Crystal; Case; Method; Remark; Result
Mo(110)(2×1)-O at half-monolayer coverage, threefold-hollow sites; one impact of a neutral 25 eV Ar atom, incident along the normal, on a line that passes 0.97 Å from Mo 0.1 Å below the top and 1.70 Å from Mo at the top, slab at 0 K; r2SCAN molecular dynamics; "not checked against measurements; one trajectory, not a mean"; number of substrate bonds left broken 0.00
reaction Rh(acac)(cod)* → Rh(cod)* + acac* on Rh(111) precovered with 2.5 CH3 per nm²; 1.57 nm² cell, acac: acetylacetonate, cod: 1,5-cyclooctadiene; rev-vdW-DF2; "the layer rearranges into a higher form than its reference, and a lower one may exist; the search may have missed a lower arrangement of the layer; DFT didn't follow the whole path"; "r(Rh···O) of the scissile bond in the transition structure 2.42 Å; transition-state imaginary-mode wavenumber with immobile slab atoms, sign dropped 58 cm-1; net atomic Bader charges summed over the adsorbate in the transition state -0.40 e; change in forward activation energy on including zero-point energy -0.04 eV"